Calculated properties

| crystal | system | functional | remark | result |
|---|---|---|---|---|
| V_O defect in the interface region of SiO2 on Si(001) | 5.3 Å deep in a-SiO2, measured from interface 1 | r2SCAN | one site in one model; one charge is only metastable; the same calculation in HSE06 missed its lab check | E_t − E_v (+2/+1), Si -0.40 eV; E_t − E_v (+2/0), Si -1.81 eV; E_t − E_v (+1/0), Si -3.22 eV |
| an N vacancy with added 2 H near the interface of Si3N4 on Si(001) | 2.1 Å into the amorphous Si3N4 from interface 1 | HSE06 | one site in one model; a metastable level; this method missed its lab check | E_t − E_v (+1/0), Si 0.53 eV |
| V_O + H near the Si4O5N2/Si(001) interface | 0.6 Å deep in Si, measured from interface 2 | r2SCAN | one site in one model; a nearby site is lower; a lower state of another sort isn't counted; the same calculation in HSE06 missed its lab check | E_t − E_v (+1/0), Si 0.30 eV |